Calculated properties

[r2SCAN] CrNi6Rh2 (#12): Ni–Ni nearest-neighbor distance = 2.45 angstrom, distance between the nearest chromium and rhodium atoms = 2.52 angstrom
[r2SCAN] NiPdSn4 (P4/mmm): average partial charge on nickel by Bader partitioning = -0.47 e, average partial charge on palladium by Bader partitioning = -0.82 e, average partial charge on tin by Bader partitioning = 0.32 e